Computed values

Compound; Space group; Functional; Auxiliary-field quantum Monte Carlo correction to the volume [%]
antiperovskite Ca3SnO; Pm-3m; AFQMC on the volume (against r²SCAN); 0.0